We ran PET-MAD-S 1.6 (machine-learned potential) on HfTiAsP (P6₃mc) and found that its volume is 17 A^3/atom.
When Na₃TaS₄ (I4̄2m) is calculated with SCAN+rVV10 (remark: doubtful: it includes the strain energy of another functional's geometry), the E_form is -1.3 eV per atom.
When Rh₈Ge (I4/mmm) (biaxially strained by -1.5% in the (110) plane) is calculated with DFT-HSE06, the DOS near E_F (about ±0.2 eV) is 1.002 states/eV per atom.
We ran DFT-PBEsol on IrO₃ (R3̄c) (biaxially strained by +1% in the (112̄0) plane) and found that its DOS near E_F (about ±0.2 eV) is 0.492 states/eV per atom, its E(ε) − E(0) is 1.728 meV atom⁻¹ and its ⟨σ_∥⟩ (tension positive) is 2.900 GPa.
When Mn₂Ag₃Al (P4mm) is calculated with PET-OMat-S (machine-learned potential), the c44 is 52.98 GPa, the Hill-averaged Poisson ratio is 0.325, the polycrystalline P-wave velocity is 4.184 km/s, the transverse sound velocity v_t of the polycrystalline aggregate is 2.129 km/s and the Debye temperature from elastic constants is 281.2 K.
When SnSe₂ (R3̄m) is calculated with HSE03, the computed lowest direct band-gap energy E_dir is 1.265 eV. In experiments on SnSe2 (CdI2 type (C6), P-3m1), the smallest direct gap is 1.62 eV (direct transition, optical absorption).
When NiAs-type AlP (P63/mmc) (-0.75% biaxial strain in the (11-20) plane) is calculated with MS2, the computed band gap is 0.0 eV. As measured, unstrained AlP (zincblende, F-43m) has a band gap of 2.45 eV (298 K, indirect).
We ran AM05 on Ni2B (I4/mcm) (+1% uniaxial strain along [001]) and found that its computed band gap is 0.0 eV. In experiments on unstrained Ni2B (I4/mcm), the band gap is 0 eV (metallic, no gap).